Simulation summary

SnGeS₄ in P2/m, 2D form, 3 layers
functional: PBE+D3(BJ)
VBM depth below vacuum: 6.43 eV

In₅GaSe₆ in Cm, 2D form, 2 layers
functional: PBE+D3(BJ)
remark: doubtful
VBM depth below vacuum: 5.66 eV

3R-MoTe₂ in R3m, 2D form, 2 layers
functional: DFT-LDA
remark: doubtful
VBM depth below vacuum: 5.00 eV
experimental value: MoTe2 (P63/mmc): ionisation energy = 4.9 eV ((0001) face, photoemission)

Li₃AlGa₂O₆ in C2/m, (100) face, 12.6 Å film
functional: DFT (PBEsol)
VBM depth below vacuum: 5.20 eV

AgCuCl2 in P3m1, (11-20) surface, 7.9 Å film
functional: r2SCAN meta-GGA
VBM depth below vacuum: 5.57 eV

anhydrite (CaSO₄), (001) face, 10.5 Å film
functional: DFT (PBEsol)
VBM depth below vacuum: 7.16 eV

GeS, 2D form
functional: HSE06 hybrid DFT
VBM depth below vacuum: 4.60 eV

SrH₂, (001)-cut slab, about 14 Å thick, with Br for the outermost H
functional: DFT (PBEsol)
VBM depth below vacuum: 5.87 eV

ZrSn₂Se₃S₃, 2D form
functional: r2SCAN meta-GGA
remark: doubtful
VBM depth below vacuum: 6.52 eV

PbSe, (001)-cut slab, about 9 Å thick, with Mg for the outermost Pb
functional: MS2
VBM depth below vacuum: 5.09 eV

SrLaGaO4 in I4mm, (100) surface, 7.7 Å film
functional: DFT (PBE)
VBM depth below vacuum: 4.38 eV

NaInS₂ in R-3m, (11-20) face, 3.8 Å film
functional: DFT (PBE)
VBM depth below vacuum: 5.92 eV

Cd₂SSe in P3m1, (11-20) face, 10.5 Å film
functional: DFT (PBE)
VBM depth below vacuum: 5.84 eV

CsHF₂, (100)-cut slab, about 9 Å thick (on the ordered crystal's own axes), with Cl for the outermost F
functional: DFT (PBEsol)
VBM depth below vacuum: 6.92 eV

In₃PAs₂ in P3m1, (11-20) face, 4.3 Å film
functional: DFT (PBE)
VBM depth below vacuum: 5.20 eV

SnHfO₃ in R-3, 2D form, 1 layer
functional: DFT (PBE)
VBM depth below vacuum: 5.47 eV

Al₄Ga₂Te₃Se₃, 2D form
functional: DFT-LDA
remark: doubtful
VBM depth below vacuum: 5.55 eV

SnSiGe2 in I-42d, (110) surface, 8.2 Å film, hydrogen-capped
functional: HSE06@PBE
VBM depth below vacuum: 4.86 eV

MgGeN₂ in P3m1, (11-20) face, 6.5 Å film
functional: DFT (PBE)
VBM depth below vacuum: 5.07 eV

GaAlP₂ in R3m, (11-20) face, 5.8 Å film
functional: DFT (PBEsol)
VBM depth below vacuum: 5.56 eV

monoclinic InGaO₃, (100) face, 6.5 Å film
functional: DFT (PBE)
VBM depth below vacuum: 6.74 eV

Ge₃N₄, (0001)-cut slab, about 8 Å thick
functional: DFT (PBE)
VBM depth below vacuum: 5.93 eV

GeSi₂N₄ in P2₁/m, (010) face, 4.4 Å film
functional: HSE06 hybrid DFT
VBM depth below vacuum: 6.65 eV

LiGaAsI in R3m, (11-20) face, 8.3 Å film
functional: PBE+D3
VBM depth below vacuum: 5.09 eV